Relaxed structures from a DFT study of these cases:
- B on Si's site with added H near the interface of nitrided SiO2 on 4H-SiC(11-20)
- B on Si's site near the interface of nitrided SiO2 on 4H-SiC(11-20)

They can include metastable forms and reference structures, such as a clean host or a free molecule. Learned potentials proposed many of the starting structures, and made any amorphous part.

A periodic cell (BC68H5N12O60Si106), relaxed in r2SCAN:
252
Lattice="10.6618 0 0 0 10.0772 0 0.2082 1.0451 27.3764" pbc="T T T"
Si 2.635 0.171 0.598
C 2.724 2.131 0.561
Si 0.948 2.88 0.635
Si 8.017 0.4 0.726
Si 9.951 5.385 0.681
Si 6.197 7.815 0.713
C 6.304 9.688 0.701
Si 6.267 2.852 0.781
Si 4.588 5.285 0.778
Si 0.935 7.841 0.77
N 1.005 9.604 0.85
N 7.853 2.15 0.907
N 0.876 4.642 0.852
N 6.212 4.605 0.898
N 4.623 7.037 0.908
N 10.01 7.136 0.899
C 0.041 2.126 2.131
C 8.934 4.666 2.123
C 3.619 9.658 2.127
Si 0.075 0.237 2.17
Si 5.376 0.262 2.2
C 5.347 2.145 2.245
Si 3.582 2.743 2.202
Si 8.911 2.776 2.174
C 3.582 4.64 2.22
Si 1.819 5.271 2.202
Si 7.164 5.283 2.198
C 1.874 7.152 2.219
C 7.204 7.17 2.155
Si 3.645 7.752 2.209
Si 8.979 7.798 2.18
C 8.962 9.699 2.156
Si 2.72 0.216 3.71
Si 8.07 0.246 3.733
C 2.694 2.116 3.726
C 8.064 2.149 3.749
Si 0.918 2.75 3.721
C 0.934 4.643 3.747
Si 9.82 5.281 3.726
C 9.829 7.182 3.749
Si 6.297 7.797 3.736
C 0.939 9.685 3.739
C 6.287 9.689 3.728
Si 6.271 2.765 3.763
C 6.284 4.659 3.76
Si 4.493 5.272 3.763
C 4.516 7.173 3.768
Si 0.957 7.792 3.754
Si 0.061 0.237 5.281
Si 5.395 0.236 5.272
C 0.05 2.131 5.274
C 5.381 2.132 5.289
Si 3.6 2.748 5.275
Si 8.938 2.759 5.287
C 3.603 4.638 5.291
C 8.938 4.649 5.273
Si 1.825 5.27 5.284
Si 7.162 5.281 5.293
C 1.841 7.167 5.287
C 7.174 7.176 5.283
Si 3.62 7.794 5.292
Si 8.948 7.798 5.285
C 3.615 9.682 5.264
C 8.946 9.687 5.276
C 2.717 2.128 6.82
C 8.048 2.135 6.826
Si 0.94 2.753 6.815
Si 6.27 2.76 6.825
C 0.939 4.642 6.822
C 6.272 4.648 6.83
Si 4.494 5.272 6.828
Si 9.827 5.277 6.816
C 4.503 7.168 6.831
C 9.834 7.171 6.821
Si 0.95 7.793 6.821
Si 6.279 7.796 6.824
C 0.95 9.681 6.824
C 6.279 9.685 6.812
Si 2.725 10.312 6.814
Si 8.056 10.318 6.816
Si 5.392 10.319 8.348
C 5.383 2.138 8.359
C 10.713 2.128 8.355
Si 3.605 2.753 8.365
Si 8.937 2.755 8.364
C 3.603 4.642 8.364
C 8.934 4.644 8.355
Si 1.827 5.272 8.358
Si 7.16 5.28 8.366
C 1.839 7.167 8.354
C 7.165 7.173 8.367
Si 3.618 7.792 8.368
Si 8.94 7.796 8.352
C 3.617 9.681 8.356
C 8.948 9.684 8.354
Si 0.063 10.312 8.367
C 2.711 2.118 9.907
C 8.046 2.136 9.907
Si 0.933 2.746 9.898
Si 6.269 2.76 9.9
C 0.929 4.634 9.89
C 6.273 4.66 9.91
Si 4.493 5.27 9.903
Si 9.815 5.269 9.895
C 4.508 7.168 9.916
C 9.832 7.165 9.878
Si 0.947 7.788 9.884
Si 6.287 7.808 9.916
C 0.957 9.677 9.917
C 6.289 9.687 9.869
Si 2.734 10.304 9.905
Si 8.066 10.319 9.893
C 5.389 2.119 11.428
C 10.707 2.128 11.436
C 3.598 4.617 11.423
C 8.912 4.648 11.445
Si 1.82 5.251 11.421
C 1.823 7.16 11.404
Si 3.585 7.783 11.433
Si 8.99 7.808 11.416
C 8.967 9.698 11.429
Si 5.432 10.276 11.42
Si 3.592 2.731 11.451
Si 8.921 2.752 11.456
Si 7.138 5.315 11.458
C 7.171 7.236 11.485
C 3.626 9.676 11.454
Si 10.736 10.309 11.468
C 9.901 7.176 12.945
B 6.813 7.953 12.887
C 6.372 9.57 12.923
C 2.666 2.116 13.037
C 8.02 2.131 13.033
Si 0.893 2.716 13.005
Si 6.246 2.76 12.981
C 0.92 4.615 12.97
C 6.231 4.67 13.011
Si 4.42 5.229 12.998
Si 9.84 5.289 12.951
C 4.322 7.083 13.024
H 5.355 7.409 13.044
Si 0.99 7.779 12.971
Si 2.72 10.313 13.001
Si 8.101 10.306 12.997
C 0.963 9.672 13.075
N 7.346 7.239 14.109
N 5.236 2.072 14.242
N 10.574 2.021 14.323
N 3.458 4.567 14.323
N 1.943 7.085 14.279
N 9.04 9.605 14.342
Si 5.396 10.36 14.341
Si 1.85 5.338 14.421
Si 7.223 5.468 14.393
Si 8.96 7.851 14.416
Si 3.646 2.813 14.474
Si 8.982 2.783 14.529
C 8.967 4.694 14.527
Si 3.514 7.797 14.522
C 3.667 9.652 14.474
Si 10.62 10.347 14.563
H 3.203 10.055 15.386
O 6.37 10.051 15.578
O 0.876 5.123 15.732
O 9.605 7.119 15.741
H 8.404 2.29 15.798
O 6.456 5.116 15.771
Si 9.942 5.506 15.91
O 4.136 7.299 15.937
O 3.168 2.469 16.011
O 0.46 9.911 16.081
O 4.167 4.665 17.088
Si 5.738 5.079 17.198
Si 6.386 9.989 17.162
Si 3.354 3.306 17.408
O 9.508 5.078 17.411
Si 4.601 7.594 17.456
O 5.109 9.118 17.625
O 7.758 9.307 17.604
O 6.411 1.395 17.748
Si 0.529 9.987 17.716
O 5.796 6.566 17.821
O 0.374 1.459 18.122
O 1.918 3.571 18.071
O 6.445 3.988 18.151
O 1.952 9.463 18.281
O 4.248 2.522 18.518
O 3.386 7.342 18.488
O 10.078 9.148 18.559
Si 5.862 2.574 18.675
Si 0.946 2.673 19.005
Si 9.864 5.04 18.987
Si 8.527 9.277 19.016
O 0.42 6.07 19.314
O 10.33 3.559 19.434
Si 2.725 8.529 19.359
O 7.888 8.027 19.813
O 8.61 5.493 19.919
O 8.281 10.594 19.939
O 3.934 9.328 20.068
O 6.361 2.368 20.183
O 1.809 2.161 20.27
O 1.764 7.937 20.521
Si 0.65 6.799 20.748
Si 8.426 6.865 20.784
Si 7.222 1.227 20.946
O 9.891 7.404 21.251
O 6.143 10.183 21.433
Si 4.563 9.8 21.474
Si 2.345 1.843 21.746
O 3.745 1.058 21.844
O 1.036 5.715 21.895
O 7.454 6.628 22.042
O 8.062 1.971 22.117
O 1.175 0.974 22.467
O 4.319 8.603 22.534
O 2.634 3.178 22.621
O 9.687 4.12 22.646
O 7.003 4.22 22.947
Si 8.33 3.282 23.039
Si 0.184 5.161 23.163
Si 6.835 5.797 23.301
O 5.299 6.312 23.56
Si 4.945 7.892 23.839
O 10.176 6.37 23.972
O 6.401 8.536 24.055
Si 1.022 10.846 24.064
Si 2.313 3.398 24.192
O 1.207 4.556 24.25
O 10.134 10.718 24.433
O 1.912 9.591 24.52
O 8.59 2.79 24.569
O 7.687 5.988 24.675
O 1.643 2.064 24.814
O 7.561 10.528 25.019
O 3.604 3.744 25.085
Si 9.098 6.662 25.118
O 4.012 8.23 25.131
O 8.891 8.263 25.055
Si 8.898 1.335 25.193
Si 7.435 8.938 25.201
Si 2.852 9.177 25.767
Si 4.045 3.992 26.617
O 9.539 6.121 26.579
O 6.905 8.398 26.623
O 3.395 10.494 26.612
O 9.176 1.318 26.78
O 5.597 3.474 26.828
H 0.412 3.615 26.777
O 4.113 5.621 26.843
O 1.89 8.37 26.791
H 5.972 11.079 27.187

A periodic cell (BC68H5N12O60Si106, charge +1, net moment 1 μB), relaxed in r2SCAN:
252
Lattice="10.6618 0 0 0 10.0772 0 0.2082 1.0451 27.3764" pbc="T T T"
Si 2.636 0.173 0.595
C 2.727 2.133 0.56
Si 0.952 2.883 0.632
Si 8.019 0.402 0.723
Si 9.953 5.388 0.678
Si 6.2 7.818 0.71
C 6.305 9.691 0.701
Si 6.271 2.856 0.779
Si 4.59 5.289 0.774
Si 0.935 7.845 0.771
N 7.856 2.153 0.909
N 0.878 4.645 0.853
N 6.214 4.608 0.899
N 4.626 7.04 0.909
N 10.01 7.138 0.902
N 1.007 9.607 0.853
C 0.044 2.13 2.133
C 8.936 4.67 2.124
C 3.62 9.662 2.129
Si 0.076 0.242 2.168
Si 5.378 0.266 2.197
C 5.35 2.149 2.245
Si 3.585 2.747 2.198
Si 8.915 2.78 2.172
C 3.585 4.644 2.22
Si 1.822 5.276 2.2
Si 7.167 5.287 2.196
C 1.875 7.156 2.222
C 7.206 7.174 2.158
Si 3.647 7.756 2.206
Si 8.98 7.802 2.18
C 8.964 9.703 2.158
Si 2.721 0.221 3.707
Si 8.071 0.25 3.731
C 2.697 2.12 3.728
Si 0.921 2.755 3.718
C 0.937 4.647 3.749
Si 9.824 5.285 3.723
Si 6.3 7.801 3.734
C 0.941 9.689 3.742
C 6.289 9.693 3.73
C 8.066 2.153 3.751
Si 6.274 2.769 3.759
C 6.287 4.663 3.762
Si 4.496 5.277 3.758
C 4.519 7.178 3.769
C 9.831 7.186 3.754
Si 0.959 7.796 3.753
Si 0.062 0.242 5.279
Si 5.396 0.241 5.268
C 0.053 2.136 5.277
C 5.384 2.136 5.291
Si 3.603 2.753 5.27
Si 8.942 2.764 5.284
C 3.607 4.643 5.292
C 8.941 4.653 5.276
Si 1.829 5.275 5.281
Si 7.167 5.286 5.288
C 1.843 7.173 5.292
C 7.176 7.18 5.287
Si 3.622 7.799 5.287
Si 8.951 7.803 5.286
C 3.616 9.688 5.266
C 8.947 9.691 5.28
C 2.719 2.135 6.823
C 8.051 2.139 6.83
Si 0.943 2.759 6.812
Si 6.274 2.763 6.819
C 0.944 4.647 6.827
C 6.277 4.653 6.832
Si 4.499 5.28 6.821
Si 9.833 5.282 6.812
C 4.505 7.176 6.833
C 9.837 7.176 6.83
Si 0.952 7.799 6.82
Si 6.282 7.801 6.822
C 0.949 9.688 6.829
C 6.28 9.688 6.814
Si 2.724 10.319 6.808
Si 8.058 10.321 6.813
Si 5.39 10.319 8.34
C 5.384 2.138 8.358
C 10.717 2.135 8.362
Si 3.607 2.761 8.36
Si 8.941 2.758 8.36
C 3.61 4.649 8.364
C 8.943 4.647 8.361
Si 1.833 5.28 8.355
Si 7.171 5.285 8.356
C 1.839 7.175 8.361
C 7.175 7.177 8.377
Si 3.615 7.803 8.358
Si 8.95 7.8 8.359
C 3.612 9.692 8.36
C 8.947 9.688 8.361
Si 10.723 10.319 8.365
C 2.714 2.139 9.916
C 8.046 2.135 9.911
Si 0.936 2.756 9.898
Si 6.271 2.763 9.882
C 0.944 4.646 9.902
C 6.277 4.656 9.901
Si 4.5 5.285 9.888
Si 9.83 5.275 9.892
C 4.514 7.179 9.899
C 9.834 7.169 9.908
Si 0.962 7.797 9.895
Si 6.282 7.799 9.911
C 0.95 9.685 9.924
C 6.282 9.686 9.879
Si 2.723 10.318 9.9
Si 8.059 10.317 9.891
C 10.711 2.13 11.446
C 5.375 2.16 11.417
C 8.931 4.64 11.447
C 3.627 4.67 11.438
Si 1.84 5.274 11.427
Si 7.157 5.265 11.432
C 1.872 7.18 11.423
Si 3.673 7.803 11.445
Si 8.957 7.797 11.437
C 8.949 9.684 11.438
Si 5.384 10.33 11.38
Si 8.928 2.74 11.451
Si 3.588 2.772 11.454
C 7.141 7.196 11.513
C 3.611 9.699 11.452
Si 10.728 10.308 11.47
B 6.323 7.456 12.854
C 6.288 9.87 12.925
C 8.025 2.121 13.037
C 2.678 2.153 13.046
Si 0.901 2.724 13.011
Si 6.248 2.738 12.974
C 0.943 4.63 12.984
C 6.27 4.624 13.005
Si 4.499 5.293 12.991
Si 9.857 5.27 12.951
C 4.718 7.206 12.988
C 9.897 7.16 12.967
Si 1.033 7.798 12.975
Si 2.718 10.343 13.003
Si 8.09 10.288 12.989
C 0.96 9.681 13.083
N 2.104 7.116 14.209
N 7.212 7.176 14.18
N 10.584 2.006 14.331
N 5.238 2.167 14.293
N 3.508 4.645 14.313
N 9.013 9.584 14.342
Si 7.232 5.269 14.442
Si 1.899 5.394 14.409
Si 3.691 7.829 14.449
Si 8.964 7.849 14.392
Si 5.346 10.482 14.394
Si 8.998 2.743 14.539
Si 3.646 2.89 14.48
C 8.994 4.659 14.538
C 3.667 9.692 14.473
Si 10.619 10.333 14.572
H 6.669 7.506 14.986
H 3.145 10.007 15.387
O 6.347 10.031 15.576
O 0.894 5.239 15.711
O 9.511 7.109 15.744
H 8.411 2.263 15.808
O 6.456 5.034 15.819
Si 9.948 5.512 15.923
O 4.317 7.347 15.875
O 3.132 2.544 15.999
O 0.443 9.883 16.082
O 4.15 4.698 17.125
Si 6.396 10.021 17.172
Si 5.725 5.074 17.257
Si 3.327 3.334 17.424
O 9.515 5.058 17.404
Si 4.639 7.619 17.444
O 7.772 9.335 17.592
O 6.408 1.442 17.71
O 5.132 9.142 17.651
Si 0.53 9.983 17.725
O 5.833 6.583 17.81
O 0.378 1.461 18.098
O 1.89 3.59 18.083
O 6.416 4.002 18.229
O 1.956 9.469 18.281
O 3.377 7.348 18.402
O 4.225 2.514 18.502
O 10.078 9.144 18.563
Si 5.835 2.566 18.699
Si 0.929 2.666 19.012
Si 9.85 5.022 18.994
Si 8.527 9.275 19.02
O 0.412 6.043 19.303
Si 2.732 8.507 19.339
O 10.298 3.534 19.431
O 7.881 8.016 19.79
O 8.592 5.489 19.904
O 8.267 10.588 19.937
O 3.958 9.26 20.061
O 6.315 2.315 20.198
O 1.794 2.151 20.267
O 1.772 7.898 20.486
Si 0.645 6.778 20.738
Si 8.417 6.86 20.777
Si 7.207 1.197 20.965
O 9.888 7.398 21.226
O 6.145 10.138 21.444
Si 4.561 9.762 21.473
Si 2.345 1.824 21.741
O 3.741 1.03 21.794
O 1.026 5.697 21.883
O 7.449 6.625 22.035
O 8.049 1.959 22.117
O 1.179 0.957 22.466
O 4.301 8.585 22.546
O 2.653 3.154 22.616
O 9.682 4.105 22.634
O 7.001 4.215 22.937
Si 8.324 3.274 23.039
Si 0.18 5.144 23.158
Si 6.833 5.79 23.3
O 5.298 6.301 23.562
Si 4.941 7.879 23.85
O 10.177 6.356 23.964
O 6.396 8.527 24.058
Si 1.026 10.835 24.066
Si 2.323 3.384 24.186
O 1.211 4.538 24.233
O 10.137 10.716 24.432
O 1.914 9.58 24.522
O 8.587 2.785 24.567
O 7.691 5.978 24.67
O 1.654 2.053 24.811
O 8.891 8.255 25.044
O 7.564 10.521 25.017
O 3.607 3.742 25.083
Si 9.1 6.655 25.112
O 4.013 8.219 25.144
Si 8.899 1.33 25.192
Si 7.437 8.931 25.198
Si 2.853 9.17 25.771
Si 4.048 3.994 26.613
O 9.542 6.122 26.577
O 6.915 8.396 26.626
O 3.395 10.491 26.614
O 9.177 1.317 26.779
O 5.6 3.475 26.828
H 0.413 3.617 26.777
O 4.115 5.622 26.843
O 1.89 8.367 26.798
H 5.974 11.082 27.187

A periodic cell (BC68H5N12O60Si106, charge +2), relaxed in r2SCAN:
252
Lattice="10.6618 0 0 0 10.0772 0 0.2082 1.0451 27.3764" pbc="T T T"
Si 2.65 0.171 0.575
C 2.742 2.128 0.556
Si 0.967 2.88 0.623
Si 8.034 0.401 0.706
Si 9.963 5.383 0.664
Si 6.213 7.815 0.693
C 6.319 9.689 0.692
Si 6.286 2.855 0.767
Si 4.604 5.285 0.763
Si 0.949 7.837 0.755
N 7.868 2.15 0.909
N 0.889 4.64 0.852
N 6.226 4.606 0.897
N 4.641 7.036 0.908
N 10.026 7.133 0.899
N 1.024 9.601 0.856
C 0.058 2.128 2.131
C 8.95 4.668 2.122
C 3.631 9.659 2.127
Si 0.085 0.241 2.155
Si 5.39 0.266 2.18
C 5.363 2.148 2.241
Si 3.596 2.745 2.188
Si 8.926 2.779 2.165
C 3.597 4.643 2.217
Si 1.832 5.271 2.193
Si 7.179 5.285 2.188
C 1.887 7.154 2.219
C 7.217 7.172 2.151
Si 3.658 7.753 2.192
Si 8.993 7.799 2.167
C 8.975 9.699 2.153
Si 2.731 0.221 3.693
Si 8.081 0.251 3.717
C 2.707 2.119 3.723
C 8.077 2.151 3.747
Si 0.928 2.754 3.714
C 0.947 4.646 3.748
Si 9.829 5.283 3.718
C 9.841 7.183 3.749
Si 0.969 7.793 3.742
Si 6.311 7.8 3.72
C 0.952 9.685 3.741
C 6.297 9.692 3.725
Si 6.28 2.77 3.754
C 6.299 4.663 3.759
Si 4.503 5.274 3.754
C 4.529 7.175 3.766
Si 0.068 0.244 5.271
Si 5.404 0.243 5.258
C 0.058 2.135 5.274
C 5.391 2.137 5.286
Si 3.604 2.754 5.27
Si 8.94 2.767 5.286
C 3.614 4.643 5.29
C 8.949 4.654 5.274
Si 1.83 5.275 5.283
Si 7.167 5.288 5.289
C 1.85 7.171 5.291
C 7.182 7.18 5.283
Si 3.63 7.8 5.279
Si 8.959 7.803 5.277
C 3.622 9.688 5.266
C 8.952 9.69 5.276
C 2.72 2.136 6.819
C 8.053 2.141 6.827
Si 0.936 2.763 6.819
Si 6.268 2.767 6.824
C 0.946 4.649 6.826
C 6.281 4.655 6.83
Si 4.494 5.282 6.828
Si 9.826 5.285 6.82
C 4.508 7.176 6.834
C 9.838 7.177 6.827
Si 0.957 7.802 6.818
Si 6.288 7.806 6.817
C 0.951 9.688 6.83
C 6.281 9.691 6.813
Si 2.728 10.322 6.806
Si 8.062 10.325 6.81
Si 5.392 10.327 8.347
C 5.381 2.143 8.356
C 10.714 2.138 8.361
Si 3.597 2.766 8.37
Si 8.929 2.765 8.372
C 3.607 4.653 8.363
C 8.94 4.651 8.361
Si 1.821 5.285 8.369
Si 7.156 5.29 8.373
C 1.836 7.177 8.363
C 7.171 7.179 8.373
Si 3.619 7.808 8.366
Si 8.951 7.805 8.361
C 3.608 9.694 8.362
C 8.944 9.691 8.358
Si 10.724 10.324 8.371
C 2.708 2.142 9.916
C 8.04 2.141 9.91
Si 0.922 2.762 9.915
Si 6.256 2.77 9.903
C 0.935 4.65 9.903
C 6.272 4.661 9.908
Si 4.488 5.292 9.908
Si 9.81 5.283 9.913
C 4.508 7.184 9.907
C 9.825 7.174 9.907
Si 0.956 7.803 9.906
Si 6.29 7.811 9.924
C 0.942 9.691 9.929
C 6.275 9.694 9.878
Si 2.726 10.324 9.914
Si 8.056 10.325 9.901
C 5.377 2.141 11.424
C 10.698 2.138 11.449
C 3.617 4.666 11.44
Si 1.827 5.278 11.444
C 1.854 7.181 11.425
Si 8.93 7.813 11.443
C 8.937 9.696 11.437
Si 5.408 10.305 11.431
Si 3.586 2.772 11.472
Si 8.905 2.75 11.473
C 8.913 4.65 11.451
Si 7.128 5.32 11.464
C 7.12 7.221 11.52
Si 3.661 7.808 11.472
C 3.604 9.702 11.458
Si 10.716 10.318 11.488
B 6.281 7.842 12.868
C 6.287 9.584 12.928
C 8.005 2.112 13.037
C 2.664 2.153 13.045
Si 0.885 2.733 13.027
Si 6.241 2.757 12.985
C 0.929 4.635 12.985
C 6.257 4.647 13.013
Si 4.495 5.332 13.003
Si 9.835 5.285 12.967
C 4.673 7.221 12.994
C 9.873 7.173 12.964
Si 1.008 7.8 12.989
Si 2.708 10.344 13.016
Si 8.036 10.276 13.004
C 0.943 9.687 13.085
N 2.065 7.111 14.219
N 7.227 7.223 14.239
N 10.562 2.021 14.331
N 5.232 2.113 14.255
N 3.499 4.635 14.306
N 9.008 9.597 14.341
Si 7.21 5.348 14.445
Si 1.89 5.386 14.424
Si 8.95 7.859 14.42
Si 5.362 10.407 14.351
Si 8.971 2.763 14.542
Si 3.656 2.873 14.484
C 8.971 4.68 14.539
Si 3.656 7.829 14.452
C 3.65 9.688 14.477
Si 10.601 10.347 14.583
H 6.718 7.563 15.062
H 3.16 10.026 15.4
O 6.353 10.033 15.566
O 0.889 5.204 15.716
O 9.563 7.123 15.747
H 8.385 2.275 15.808
O 6.433 5.039 15.81
Si 9.947 5.515 15.93
O 4.278 7.338 15.872
O 3.147 2.534 16
O 0.441 9.895 16.08
O 4.139 4.699 17.121
Si 6.38 10.025 17.164
Si 5.713 5.081 17.253
Si 3.325 3.332 17.429
O 9.505 5.061 17.406
Si 4.618 7.622 17.437
O 5.106 9.15 17.625
O 7.749 9.33 17.593
O 6.396 1.446 17.703
Si 0.521 9.984 17.727
O 5.817 6.593 17.802
O 0.355 1.46 18.099
O 1.881 3.58 18.071
O 6.41 4.01 18.223
O 1.948 9.479 18.287
O 3.36 7.349 18.398
O 4.222 2.521 18.513
O 10.067 9.135 18.548
Si 5.834 2.573 18.697
Si 0.919 2.664 19.006
Si 9.845 5.023 18.996
Si 8.518 9.272 19.013
O 0.408 6.045 19.303
Si 2.725 8.51 19.337
O 10.294 3.537 19.434
O 7.879 8.016 19.794
O 8.588 5.487 19.909
O 8.27 10.587 19.93
O 3.962 9.253 20.055
O 6.324 2.319 20.193
O 1.789 2.148 20.259
O 1.767 7.905 20.489
Si 0.646 6.779 20.735
Si 8.418 6.86 20.777
Si 7.211 1.197 20.956
O 9.888 7.392 21.234
O 6.149 10.138 21.44
Si 4.566 9.761 21.462
Si 2.349 1.82 21.724
O 3.743 1.026 21.785
O 1.036 5.696 21.88
O 7.454 6.624 22.041
O 8.054 1.951 22.117
O 1.185 0.955 22.46
O 4.307 8.589 22.546
O 2.658 3.149 22.606
O 9.69 4.099 22.633
O 7.008 4.208 22.942
Si 8.332 3.267 23.03
Si 0.19 5.137 23.148
Si 6.839 5.783 23.296
O 5.306 6.297 23.566
Si 4.954 7.876 23.836
O 10.19 6.345 23.968
O 6.409 8.527 24.052
Si 1.037 10.83 24.054
Si 2.328 3.376 24.171
O 1.217 4.529 24.232
O 10.152 10.702 24.436
O 1.923 9.573 24.518
O 8.599 2.778 24.563
O 7.693 5.974 24.674
O 1.669 2.043 24.811
O 7.577 10.515 25.035
O 3.614 3.734 25.076
Si 9.106 6.645 25.1
O 4.034 8.214 25.145
O 8.907 8.247 25.05
Si 8.915 1.326 25.181
Si 7.452 8.923 25.186
Si 2.87 9.162 25.752
Si 4.062 3.99 26.594
O 9.546 6.113 26.577
O 6.927 8.385 26.62
O 3.41 10.482 26.612
O 9.2 1.321 26.776
O 5.613 3.47 26.826
H 0.424 3.602 26.775
O 4.125 5.616 26.842
O 1.913 8.362 26.795
H 5.993 11.076 27.172
